Calculated properties

- 4H-SiC (space group P6$_{3}$mc), platinum in an interstitial position, 4H polytype, charge +1, spin 1/2, about C1 symmetry, nucleus: C with 4 Si at 1.80 to 1.90 Å, 2.84 Å from the atom with the most spin: PBEsol on HSE06 geometries A$_{iso}$(¹³C) 18.4 MHz, b(¹³C) (where A∥ = a + 2b) 5.16 MHz, net unpaired spin inside the atomic Voronoi polyhedron 0.048 electrons
- near-interface trivalent germanium (two Ge back bonds, one O back bond), Al$_{2}$O$_{3}$ on Ge(001), 0.3 Å into the Ge from interface 2, the lower (001) face of Ge against Al2O3, total charge 0, reaction: Ge-H → bare Ge + H on a nearby anion: HSE06 (remark: one path at one site in one model; not checked against measurements) E$_{a}$ (forward) 0.46 eV
- gas-phase dissociative ionization e⁻ + TeCl(NHtBu) → Te(NHtBu) + Cl⁺ + 2 e⁻: PBE0-D3(BJ)//ωB97X-D3(BJ) (remark: not checked against measurements) reaction threshold energy from thermochemistry at 0 K 15.76 eV
- freestanding rutile-type GeO$_{2}$ (P42/mnm) nanosheet with (110) faces and a thickness of 4 cation layers, 2×1 lateral supercell (A = 36 Å²), top and bottom surfaces each carrying 2 NH$_{3}$: r2SCAN+rVV10 (remark: not checked against measurements; sensitive to the arrangement of H; the k-mesh can miss a band edge) depth of the bulk conduction band minimum below the mean vacuum level of the two faces 3.40 eV
- Pt(111) (clean surface), ordered monolayer of the carboxylic acid C11H5F17O2 (R-COOH → RCOO* + ½ H2, R = 1H,1H,2H,2H-perfluorodecyl), 3 molecules/nm², 1 per cell: optB88-vdW on rev-vdW-DF2 geometries (remark: this kind of calculation missed its lab check; such changes were mostly too negative; noisy by about 0.05 eV) overlayer-induced change in work function ΔW -0.01 eV
- monoclinic ZrO2 (space group P21/c), N on O's site next to N on O's site, in its lowest form at each charge: DD-r2SCAN (remark: not checked against measurements) relaxation volume at charge +4, Fermi level at the top of the valence band 6.1 Å³, relaxation volume at charge +4, Fermi level at the bottom of the conduction band 7.3 Å³, gradient of formation energy against tensile biaxial strain, (001) plane, charge +4, p-type limit (E$_{F}$ at VBM) -66 meV/%, strain derivative of the defect formation energy under uniaxial tension along [100], charge state +4, Fermi level at the VBM 79 meV/%
- Ge dangling-bond centre with two Ge and one Si neighbours near the interface of SiO$_{2}$ and relaxed Si$_{0.25}$Ge$_{0.75}$(001), 0.5 Å into the Si0.25Ge0.75 from interface 2, total charge 0, reaction: Ge• + NH3 → Ge-NH2 + H: HISS (remark: one path at one site in one model; the bonds that change differ from those named; the released atom ends up bonded, not free; an end point may not be fully relaxed; the reactants have a lower arrangement; not checked against measurements) initial-state energy relative to the isolated neutral dangling bond and gas-phase NH$_{3}$ 0.07 eV
- a-SiO$_{2}$ with 4.1 surface OH sites per nm², band of the C-H stretch of CH bonded to two C and Hf (5 modes per cell) at the reacting site after the step O-H* + (O)2Hf(C5H5)(NMe2)* → (O)3Hf(C5H5)* + HNMe2 (earlier: HfCp(NMe2)3 binds at O-H and loses NMe2 as HNMe2, then the grafted group loses NMe2 as HNMe2 to another O-H), slab model with a cell area of 1.5 nm²: rev-vdW-DF2 (remark: not checked against measurements; one small patch, and a learned potential made the glass; the product may have lower forms) infrared band strength per cell for out-of-plane polarisation 0.2 km/mol
- cubic BN (space group F$\bar{4}$3m), complex of hydrogen in an interstitial position and a carbon-for-boron substitution, charge +1, spin 1/2, about C3v symmetry, nucleus: N with 1 H at 1.04 Å and 3 B at 1.53 Å, 2.31 Å from the atom with the most spin: DD-PBE0 on HSE06 geometries isotropic hyperfine parameter A$_{iso}$ of ¹⁴N 35.4 MHz, axial part b of the ¹⁴N hyperfine interaction (A∥ = a$_{iso}$ + 2b) 14.0 MHz, ¹⁴N nuclear quadrupole coupling constant 0.76 MHz, net unpaired spin inside the atomic Voronoi polyhedron 0.195 electrons
- dicarbonyl(cyclopentadienyl)cobalt adsorbed on bare titanium (0001), molecular adsorption, coverage 0.84 nm⁻²: r2SCAN+rVV10 (remark: partly dissociated, with a bond stretched by over 18%; may include a change of the slab's magnetic state; the slab's magnetism is unchecked; the slab's magnetism is probably much exaggerated; some Bader basins are ill defined) net atoms-in-molecules (Bader) charge on the adsorbate -5.48 e
- NH2NH adsorbed on Ru(0001) precovered with 1.3 dmpd per nm², 1.59 nm² cell, dmpd: 2,4-dimethylpentadienyl: optB88-vdW//rev-vdW-DF2 (remark: the same calculation in rev-vdW-DF2 missed its lab check on clean surfaces; the clean surface's cell may differ in width) ΔΔE_ads vs. clean surface (positive = weaker binding) 0.30 eV
- amorphous In-Ga-Zn-O (In:Ga:Zn = 10:1:1), O atom (of a hydroxyl; neighbours In at 2.14 Å (which has 5 O), In at 2.20 Å (6 O); H at 0.977 Å; 0.98 Å from the defect) at interstitial H (charge +1; as a hydroxyl; nearest metals In at 2.6 Å, Ga at 2.7 Å, In at 2.7 Å, In at 3.3 Å and In at 3.4 Å): LAK ΔSCF on r2SCAN geometries (remark: a learned potential made the glass; includes a lasting rearrangement of the glass; without the cell's charged background, about 0.2 eV higher per unit of positive charge) ΔBE(O 1s) relative to the O mean in the defect-free film 1.68 eV
- bare β-Si3N4(0001), F atom (in C2F3; bonded to C; F-C 1.37 Å; one of 2 alike) of reacted hexafluorobutadiene (split into C2F3 (on N and Si), C2F2 (on N and Si) and F (on Si)), coverage 0.67 per nm²: r2SCAN ΔSCF on r2SCAN+rVV10 geometries (remark: not checked against measurements; the surface is metastable, as it has a lower form; other products may be lower; less sure, as electrons probably drifted into a level that the hole pulls down) F 1s BE shift from gas-phase C$_{4}$F$_{6}$ F bonded to C with a 1.31 Å F–C bond -2.68 eV, final-state (screening) part of the F 1s shift (relative to F bonded to C in gaseous C4F6, F-C 1.31 Å) -1.61 eV
- dissociation of adsorbed TaBr$_{5}$ into adsorbed TaBr$_{4}$ and Br on the Cl-covered, Si-terminated TaSi$_{2}$(10$\bar{1}$2) surface (7.9 Cl nm⁻²), periodic surface cell of 1.53 square nanometres: harmonic transition-state theory on rev-vdW-DF2 (remark: this method missed its lab check on clean surfaces' barriers; the surface itself rearranges; counts from the reactant's rearranged layer; the top may be too high, as its layer is in a higher form than the reactant's; may include a further rebuilding of the surface; may be too fast, as any rise to the separated fragments isn't counted) log10(reaction probability per collision from the gas) at 300 °C, site blocking by the layer ignored -11.3
- cubic Mo (space group Im$\bar{3}$m), substitutional Si-Cl pair (both on Mo sites), supercell of 108 sites, pair 3.15 Å apart on sites 2.73 Å apart, no host atom adjacent to both: RPBE on rescaled r2SCAN geometries (remark: the same calculation in r2SCAN missed its lab check on indium's pairs in Cu and Ag; may not be converged with the k-mesh) E$_{b}$ (positive if bound) 0.015 eV
- gas-phase ligand exchange CoCl2 + SiH3N(CH3)2 → Co(N(CH3)2)Cl + SiH3Cl: CCSD(T)//ωB97X-D3(BJ) (remark: not checked against measurements) enthalpy change of the reaction at 298 K 40.6 kJ/mol